crystal, space group, experiment, functional, result
Hf2GeSn, R3m, -, GGA-PBEsol, E_form 0.61 eV/atom
Sc2O3, "R-3c, rhombohedral", Sc2O3 (Ia-3): electronic permittivity 4 (from n squared), GGA-PBEsol, lowest Γ-point phonon frequency excluding acoustic modes (imaginary reported as negative) 205.4 cm⁻¹; average ε_∞ 4.827